At the SCAN+rVV10 level, a neutral Ti vacancy in TiPt2Al (P4/mmm) (32-atom cell) shows a density of states within about 0.4 eV of the Fermi level of 0.670 states/eV per atom. At the GGA-PBEsol level, Fe substituting for Mo (next to 8 Mo) in W3Mo5 (Im-3m) (1 in 20) (remark: doubtful) shows a net spin moment of the cell of 3.005 μB. According to N12-SX, a (10-10)-cut slab of AuCaSb (thickness of about 8 Å, with substitution of the outermost Au by Ag) has a calculated band gap of 0.47 eV. At the HSE level, a (110) slab of BiGaPd₂Ti₂ (I-42d) (film 4.3 angstroms in thickness) shows a calculated band gap of 0.16 eV. According to DFT-LDA, Br₆Mg₂V (C2/m) has a magnetic moment of 0.33 μB/atom. At the r2SCAN+SOC level, a (110) slab of Cu₂PdTi₂ (P4/nmm) (film 9.0 angstroms in thickness) (remark: doubtful: it includes the strain energy of another functional's geometry) shows a surface energy of 1.83 J/m2. According to GGA-PBEsol, an yttrium-on-titanium substitution (10-fold site) in NiPtSi₂Ti₂ (R3m) (substituted fraction x = 1/8) has a substitution energy of 0.85 eV. According to TPSS, Bi2Sb4O8BrCl (I4/mmm) has an electron effective mass of 0.28 m_e. At the r²SCAN level, BaBrClH (Pm) shows a mean distance from Br to its nearest neighbour of 3.044 Å and a mean distance from Cl to its nearest neighbour of 3.004 Å. At the HSE level, the (11-20) surface of KIrF6 (R-3m) (7.6 Å film) shows a surface energy of 0.06 J/m2. At the r²SCAN level, Mn2Rh3Ge (Cmmm) shows a magnetic moment of 1.57 μB/atom. At the r²SCAN level, ordered Si₀.₅Ge₀.₅ (P2₁/m) shows a lattice constant a of 5.548 Å, a lattice constant b of 3.923 Å and a lattice constant c of 7.843 Å. At the r²SCAN level, a neutral tantalum vacancy in MgPd₆Ta (P4/mmm) (32-atom supercell, referenced to the pure elements) shows a formation energy of 3.82 eV. At the r²SCAN level, a neutral tantalum vacancy in PdPtRuTa (Pmmm) (32-atom supercell, referenced to the pure elements) shows a formation energy of 3.80 eV. At the GGA-PBEsol level, a (110) slab of Co₂NbV (P4/mmm) (film 7.8 angstroms in thickness) shows a work function of 4.41 eV. At the HSE level, Mo₂N₄NbTi (P-6m2) shows a calculated band gap of 0.00 eV.